ZnO, vacancy–vacancy defect pair (Vac_O–Vac_Zn), +1 charge state, S = 1/2, symmetry close to C1; r2SCAN on HSE06 geometries; net unpaired spin on all oxygen atoms combined: 0.91 electrons; net unpaired spin on all zinc atoms combined: 0.09 electrons